First-principles data

GeSb2Te4 (space group I-4m2)
functional: DFT (PBEsol)
unit-cell parameter a: 6.017 angstrom
lattice parameter c: 11.87 angstrom
crystallographic density D$_x$: 6.385 g cm⁻³
avg. NN distance r$_{NN}$: 2.968 angstrom
measured: GeSb2Te4 (stable, layered, R-3m): density 6.467 g/cm³ (calculated from lattice parameters)